Task: estimate the LDA result for PdPtGeSi (space group Pm) (2 + 2 superlattice) (remark: doubtful: it includes the strain energy of another functional's geometry).
Answer: formation energy -0.57 eV/atom

Q: What does LAK give for BaSrZrTiO6 (space group Pmm2) (2 + 2 superlattice) (remark: doubtful: it includes the strain energy of another functional's geometry)?
A: The formation energy is -3.54 eV/atom.

Q: What does r²SCAN give for Pt2GeSi (space group Pmc2_1)?
A: The formation energy is -0.57 eV/atom.

Q: What does PBE give for hexagonal Gd2O3 (space group P-3m1)?
A: The formation energy is -3.41 eV/atom.
Experimentally, Gd2O3 (Ia-3) has a formation enthalpy of -1819.6 kJ/mol (298.15 K).

Q: What does WC give for PtTiSi2 (space group Pmn2_1) (remark: doubtful: it includes the strain energy of another functional's geometry)?
A: The formation energy is -0.64 eV/atom.

Q: What does PBE+D3(BJ) give for Zr2SSeTe2 (space group P3m1)?
A: The formation energy is -1.19 eV/atom.

Task: estimate the r²SCAN+SOC result for SnIn3Pd2Au2 (space group Pmm2) (remark: doubtful: it includes the strain energy of another functional's geometry).
Answer: formation energy -0.34 eV/atom

Task: estimate the PET-OMat-S (machine-learned potential) result for Zr2GeSiS2 (space group P-4m2).
Answer: formation energy -1.19 eV/atom

Task: estimate the PET-OMat-S (machine-learned potential) result for Hg2Cd2SeSTe2 (space group Pmm2) ((2,2) superlattice).
Answer: formation energy -0.33 eV/atom

Q: What does PBE give for PtNiPd2Ge4 (space group Pm) ((2,2) superlattice) (remark: doubtful: it includes the strain energy of another functional's geometry)?
A: The formation energy is -0.39 eV/atom.

Q: What does r²SCAN+rVV10 give for germanium disulfide (space group Ibam) (remark: doubtful: it includes the strain energy of another functional's geometry)?
A: The formation energy is -0.42 eV/atom.
Experiment gives GeS2 (phase not stated) a formation enthalpy of -125.4 kJ/mol (298 K).

Q: What does optB88-vdW give for an atomically thin sheet of Tl2PbGeTe2?
A: The formation energy is 0.10 eV/atom.

Task: estimate the LDA result for Al2Ga2Se3S3 (space group P1) ((1,1) superlattice) (remark: doubtful: it includes the strain energy of another functional's geometry).
Answer: formation energy -0.78 eV/atom

Task: estimate the r²SCAN result for SrPd2AsSb (space group I4mm) (remark: doubtful: it includes the strain energy of another functional's geometry).
Answer: formation energy -0.82 eV/atom

Task: estimate the PBE result for Ta2TiZrSi3Ge (space group Pm) ((1,1) superlattice).
Answer: formation energy -0.36 eV/atom

Q: What does PBE give for InCu2Sb (space group Pmn2_1)?
A: The formation energy is 0.05 eV/atom.

Q: What does vdW-DF-cx give for AuLiB2C2 (space group P-3m1) (remark: doubtful: it includes the strain energy of another functional's geometry)?
A: The formation energy is 0.12 eV/atom.

Q: What does PET-OMat-S (machine-learned potential) give for TiZrSi2 (space group P2_1/m)?
A: The formation energy is -0.83 eV/atom.

Task: estimate the vdW-DF-cx result for Pt2CoFeB4 (space group Pm) (remark: doubtful: it includes the strain energy of another functional's geometry).
Answer: formation energy -0.21 eV/atom

Task: estimate the PBE result for InBN2 (space group P3m1).
Answer: formation energy 0.21 eV/atom

Q: What does PET-OMAD-S (machine-learned potential) give for BiAg2Li4Sb (space group P-4m2) ((3,3) superlattice)?
A: The formation energy is -0.42 eV/atom.

Task: estimate the SevenNet-0 (machine-learned potential) result for an atomically thin sheet of Ga2TeSe (remark: doubtful: it includes the strain energy of another functional's geometry).
Answer: formation energy -0.46 eV/atom

Task: estimate the PBE result for MoNbSSe3 (space group Pmm2) (remark: doubtful: it includes the strain energy of another functional's geometry).
Answer: formation energy -0.82 eV/atom

Q: What does vdW-DF-cx give for arsenic sulfoiodide (space group Pnma)?
A: The formation energy is -0.58 eV/atom.

Q: What does LAK give for Nb2CaBaO6 (space group Amm2) (remark: doubtful: it includes the strain energy of another functional's geometry)?
A: The formation energy is -3.10 eV/atom.

Q: What does PBE+D3(BJ) give for an atomically thin sheet of VAsBr?
A: The formation energy is -0.25 eV/atom.

Q: What does PET-OMAD-S+D3(BJ) (machine-learned potential) give for a sheet of Bi2SeTe2?
A: The formation energy is -0.17 eV/atom.

Q: What does PBEsol give for CdZnTe2 (space group P-4m2)?
A: The formation energy is -0.38 eV/atom.

Task: estimate the PET-MAD-S 1.6 (machine-learned potential) result for NbAl5 (space group P6322).
Answer: formation energy -0.24 eV/atom

Task: estimate the LDA result for LiNaTe (space group P4/nmm) (remark: doubtful: it includes the strain energy of another functional's geometry).
Answer: formation energy -1.01 eV/atom

Task: estimate the PBEsol result for NiPtGe2 (space group Pmc2_1) (remark: doubtful: it includes the strain energy of another functional's geometry).
Answer: formation energy -0.42 eV/atom

Task: estimate the MACE-MPA-0 (machine-learned potential) result for Ni2RuPdGe2Si2 (space group Pm) ((2,2) superlattice).
Answer: formation energy -0.44 eV/atom